hydroxylated (-111) surface of monoclinic ZrO<sub>2</sub>, with 4.5 bridging OH groups per nm², reaction Ru(tmm)(CO)3 → Ru(tmm)(CO)2* + CO (Ru(tmm)(CO)3 = tricarbonyl(trimethylenemethane)ruthenium) at a full inhibitor layer of butanethiol (bound by BuSH + OH* → C4H9S* + H2O; 3.0 per nm²), less one molecule per cell,, 1.33 nm² cell / HSE06-D3(BJ)//r²SCAN+rVV10 (remark: not checked against measurements; from a constrained structure, not a true saddle; the constraint may raise the top) / E<sub>TS</sub> − E(separated reactants): 0.85 eV / activation barrier relative to the adsorbed state: 1.89 eV / ΔE<sub>TS</sub> = E<sub>TS</sub>(with inhibitor) − E<sub>TS</sub>(without inhibitor), best site on each surface: 0.14 eV
OH-terminated amorphous SiO<sub>2</sub> (4.1 OH nm⁻²), reaction O-[C4H12NSi]* + MoCl5 → O-MoCl4* + [C4H12NSi]Cl at a full inhibitor layer of bis(dimethylamino)dimethylsilane (bound by SiMe2(NMe2)2 + H* → SiC4H12N* + C2H7N; 2.1 per nm²), less one molecule per cell,, 1.45 nm² cell / HSE06-D3(BJ)//r²SCAN+rVV10 (remark: not checked against measurements; one patch of a glass that a learned potential made; the reference layer relaxed to a lower form; the slab has a lower form) / E<sub>TS</sub> − E(separated reactants): 1.58 eV / activation barrier relative to the adsorbed state: 2.41 eV / ΔE<sub>rxn</sub> (separated reactants → adsorbed products): -0.42 eV